Computed values

β-Si3N4(0001) with 6.0 OH and 6.0 NH per nm², carrying the product of O-H* + Ru(cymene)(chd) → O-Ru(cymene)(chd·H)*, reaction Ru(cymene)(chd·H)* + H2 → RuH(cymene)* + chd·H2, 1.50 nm² cell, gas at 10 Pa by transition-state theory on ωB97M-V//r2SCAN+rVV10 (remark: not checked against measurements; the slab has a lower form) → E_A (Arrhenius) for volatile product desorption at 250 °C 0.44 eV, log10[k_des(product) (s⁻¹)] at 250 °C 12.3
O-Mo(PhEt)(PhEt·H)*-modified a-SiO2 (4.1 OH per square nanometre), the chemisorbed product of O-H* + Mo(PhEt)2 → O-Mo(PhEt)(PhEt·H)*, reaction Mo(PhEt)(PhEt·H)* + H2 → Mo(PhEt·H)(H2)* + PhEt (with the co-reactant's H-H bond parted), 1.45 nm² cell, gas at 10 Pa by transition-state theory on ωB97M-V//r2SCAN+rVV10 (remark: not checked against measurements; a lower path may exist; one patch of a glass that a learned potential made; the precursor's own reaction is doubtful; the slab has a lower form) → log10(k/s⁻¹) from the adsorbed state at 250 °C 0.5
bare Ru(0001) slab, reaction C3H7O* + H2 → iPrOH + H* at a full inhibitor layer of isopropanol (bound by iPrOH → C3H7O* + ½ H2; 3.8 per nm²), 1.57 nm² cell, gas at 10 Pa by transition-state theory on rev-vdW-DF2//r2SCAN+rVV10 (remark: r2SCAN+rVV10 missed its lab check on layers' densities and losses; a lower path may exist; the adsorbed molecule has a nearly broken bond) → Arrhenius activation energy for reaction from the adsorbed state (250 °C) 0.56 eV, log10(k/s⁻¹) from the adsorbed state at 250 °C 7.4
hydroxylated wurtzite ZnO(0001) (5.6 bridging OH/nm²), reaction Hf(NMe2)4 → Hf(NMe2)3* + NMe2* (Hf(NMe2)4 = tetrakis(dimethylamido)hafnium) at a full inhibitor layer of (dimethylamino)trimethylsilane (bound by SiMe3(NMe2) + H* → SiC3H9* + C2H7N; 2.8 per nm²), 1.44 nm² cell by HSE06-D3(BJ)//r2SCAN+rVV10 (remark: not checked against measurements; an unconfirmed saddle; the polar slab has an unscreened field) → apparent barrier (transition state vs. separated reactants) 1.84 eV, activation energy E_a referenced to the adsorbed state 2.46 eV, shift of the transition-state energy by the inhibitor, inhibited less uninhibited surface, each at its best site 4.91 eV